Simulation summary

r²SCAN+rVV10//rev-vdW-DF2 predicts that Ru(hfac)2(CO)2 adsorbed on Ru(0001) precovered with 23.9 B per nm² (1.59 nm² cell, hfac: hexafluoroacetylacetonate) (remark: the same calculation in rev-vdW-DF2 missed its lab check on clean surfaces; the search may have missed a lower arrangement of the layer; the clean surface was searched harder than the layer) has a change in E_ads with respect to the pristine surface (positive = less strongly bound) of 3.10 eV.